First-principles data

1. SrSn2Se5 (space group P-1): r2SCAN heat of formation -0.83 eV per atom
2. CuAs2 (space group P21/c): r2SCAN heat of formation -0.01 eV per atom
3. Rb3K(BF4)4 (space group P21/m): r2SCAN heat of formation -3.25 eV per atom
4. cubic GaTa₃N₆ (space group Ia3̄, #206): r2SCAN heat of formation -1.01 eV per atom
5. triclinic TiPt₃Sb₅ (space group P1, #1): r2SCAN+rVV10 heat of formation -0.56 eV per atom
6. orthorhombic AuGeN (space group Pca2₁, #29): r2SCAN heat of formation 0.05 eV per atom
7. orthorhombic YNiTiS₅ (space group Pnnm, #58): r2SCAN+rVV10 heat of formation -1.37 eV per atom
8. TaNi4CuZn4 (space group R-3m): r2SCAN heat of formation -0.21 eV per atom
9. cubic V₃Zn₃C (space group Fd3̄m, #227): PBEsol heat of formation -0.28 eV per atom
10. orthorhombic Si₂CO₂ (space group Cmc2₁, #36): r2SCAN+rVV10 heat of formation -1.80 eV per atom
11. monoclinic Sr₂YAlO₅ (space group P2₁/c, #14): r2SCAN heat of formation -3.37 eV per atom
12. monoclinic Cu₅GaO₄ (space group C2, #5): r2SCAN heat of formation -0.73 eV per atom
13. BaTa3Zn5 (space group Cmce): r2SCAN heat of formation -0.14 eV per atom
14. Sc2InN3 (space group I4mm): r2SCAN heat of formation -1.43 eV per atom
15. orthorhombic LaCoAl₄ (space group Pmma, #51): r2SCAN heat of formation -0.50 eV per atom
16. Zn2HfO4 (space group Pc): r2SCAN heat of formation -2.52 eV per atom
17. orthorhombic ordered NbAs₀.₅P₀.₅ (space group Pmn2₁, #31): PBEsol heat of formation -0.81 eV per atom
18. rhombohedral B₂₄As₃P (space group R3m, #160): r2SCAN+rVV10 heat of formation -0.24 eV per atom
19. triclinic BiP₂O₆F (space group P1̄, #2): r2SCAN+rVV10 heat of formation -2.25 eV per atom
20. trigonal Zn₂SnAs₂Te (space group P3m1, #156): r2SCAN+rVV10 heat of formation -0.30 eV per atom
21. monoclinic VCrCo₂Si₂ (space group P2₁/m, #11): r2SCAN heat of formation -0.45 eV per atom
22. Cu4ZnO3 (space group R-3m): r2SCAN heat of formation -0.70 eV per atom
23. orthorhombic Hg₅GaP₂O (space group I2₁2₁2₁, #24): r2SCAN+rVV10 heat of formation -0.15 eV per atom
24. monoclinic Ta₃O₄N (space group P2₁/m, #11): r2SCAN heat of formation -2.44 eV per atom